Task: estimate the RPBE result for a sheet of CoCl2.
Answer: lowest optical phonon at the zone centre (negative if imaginary) 142.8 cm⁻¹